Computed values

amorphous InGaZnO4 (cooled at 3 K/ps), O atom (bonded to 1 In, 1 Ga and 1 Zn; 3.66 Å from the defect) at an O vacancy holding one H (charge +1; as H on metal; the missing O was bonded to 2 In, 1 Ga and 1 Zn; nearest metals Ga at 1.6 Å, Zn at 2.0 Å, In at 2.2 Å, In at 2.6 Å and Zn at 3.3 Å) by LAK on r²SCAN geometries (remark: such values missed their lab check; a learned potential made the glass; the sign means little, as η is near 1) => ¹⁷O quadrupolar coupling constant C_Q 3.34 MHz